First-principles data

YNi4B [P6/mmm, hexagonal] | optB88-vdW | DOS within ~0.4 eV of E_F 0.561 states/eV per atom
Hf3Ti5N8 [P4mm] | LDA (VWN) | DOS within ~0.4 eV of E_F 0.407 states/eV per atom